DFT results

Calculations on Al(CH$_{3}$)$_{2}$Cl adsorbed on (111)-oriented, Al/Sc-terminated Al$_{3}$Sc after prior adsorption of 5.2 I atoms per nm² (supercell area of 1.16 nm²) with rev-vdW-DF2 (remark: the layer rearranges into a higher form than its reference, and a lower one may exist) yield a shortest Cl–Sc bond length between adsorbate and surface of 2.61 Å, an Al–C bond distance in the adsorbate of 1.96 Å and an Al–Cl bond distance in the adsorbate of 2.28 Å.